Calculated properties

Ca4Zn in I4/mmm, on the lattice of Sr4Zn by DFT (PBEsol) -> DOS near EF (about ±0.2 eV) 1.164 states/eV per atom
hafnium lead carbide MAX phase by HSE06 hybrid DFT -> DOS near EF (about ±0.2 eV) 0.319 states/eV per atom